## YbNiAl(10$\bar{1}$0) surface (space group P$\bar{6}$2m, No. 189), d$_{slab}$ = 22.8 Å
SevenNet-0 (machine-learned potential) results
surface formation energy: 0.89 J/m^2

## InSbSnS(11$\bar{2}$0) surface (space group R3m, No. 160), d$_{slab}$ = 7.1 Å
DFT-HSE06 results
remark: doubtful: it includes the strain energy of another functional's geometry
surface formation energy: 0.23 J/m^2

## LaScRhSi$_2$(100) surface (space group I$\bar{4}$m2, No. 119), d$_{slab}$ = 6.2 Å
r2SCAN+SOC results
surface formation energy: 1.65 J/m^2

## CoNiSi(110) surface (space group Pnma, No. 62), d$_{slab}$ = 8.8 Å
DFT-r2SCAN results
surface formation energy: 2.13 J/m^2

## Co$_4$PdAl$_5$(110) surface (space group P4/mmm, No. 123), d$_{slab}$ = 6.0 Å
MACE-MPA-0 (machine-learned potential) results
surface formation energy: 1.84 J/m^2

## Rh$_3$Ni(100) surface (space group I4/mmm, No. 139), d$_{slab}$ = 5.6 Å
PET-OMat-S (machine-learned potential) results
surface formation energy: 2.32 J/m^2

## Sc$_2$ZrN$_2$(11$\bar{2}$0) surface (space group R$\bar{3}$m, No. 166), d$_{slab}$ = 11.2 Å
r2SCAN+SOC results
remark: doubtful: it includes the strain energy of another functional's geometry
surface formation energy: 2.17 J/m^2

## AgCuO$_2$(001) surface (space group P2$_1$/c, No. 14), d$_{slab}$ = 7.2 Å
DFT-PBEsol results
surface formation energy: 0.93 J/m^2

## bct Sn (space group I4/mmm), (001) surface, 11.8 Å film
DFT-PBEsol results
surface formation energy: 0.50 J/m^2
experiment: Sn (I41/amd): mean surface energy = 0.69 J/m²

## GaAl$_2$AsSb$_2$(100) surface (space group I$\bar{4}$m2, No. 119), d$_{slab}$ = 8.5 Å
DFT-HSE06 results
surface formation energy: 0.62 J/m^2

## WRh4Pt4 (space group I4/mmm), (100) surface, 8.2 Å film
rMS-RPBEl results
remark: doubtful: it includes the strain energy of another functional's geometry
surface formation energy: 2.59 J/m^2

## SrAuSbSe$_3$(010) surface (space group P2$_1$/m, No. 11), d$_{slab}$ = 6.0 Å
HISS results
remark: doubtful: it includes the strain energy of another functional's geometry
surface formation energy: 0.42 J/m^2